Simulation summary

A surface Ti atom (bonded to H and 8 Si; level with the adsorbate-free surface's top heavy atom) beside adsorbed atomic H on clean C54 TiSi2(001) surface (adsorbed at a surface density of 0.64 × 10¹⁴ per cm²) was studied in r2SCAN+rVV10 (remark: the thin slab distorts; the surface is metastable, as it has a lower form), where its d(Ti–H) equals 1.99 Å, its shortest Ti–Si bond equals 2.55 Å and its maximum Ti–Si bond length equals 2.89 Å.